First-principles data

Task: estimate the r2SCAN ΔSCF on r2SCAN+rVV10 geometries result for a surface Ni atom (bonded to 6 Si, and to Ti of the adsorbate; 1.3 Å below the adsorbate-free surface's top heavy atom; one of 2 alike) beside reacted TiI4 (split into I2Ti (on Ni and Si), I (on Si) and I (on Ni)) on bare Pnma-NiSi(010) (shortest cell edge along b) (adsorbed at a surface density of 0.89 × 10¹⁴ per cm²) (remark: its lab check passed, but had no case like this; the thin slab distorts; the surface is metastable, as it has a lower form; its calibration, in a metal, may not carry over; other products may be lower).
Answer: Ni 2p3/2 binding energy (referenced to the Fermi level, calibrated to one measured line) 853.21 eV